Computed values

When rhombohedral Ge11 Si2 Sn1 (No. 160) (at 6 GPa) is calculated with evGW0@r²SCAN (remark: doubtful), the theoretical electronic band gap is 0.43 eV.
When orthorhombic Al3 In1 Nb12 (No. 47) (-1.5% uniaxial strain along [010]) is calculated with DFT (r2SCAN), the cell parameter a is 5.229 angstrom, the unit cell dimension b is 5.157 angstrom, the c is 10.45 angstrom, the mass per unit volume is 7.723 g/cm^3, the average nearest-neighbor distance ⟨d_NN⟩ is 2.626 angstrom and the min. Nb–1NN distance is 2.466 angstrom.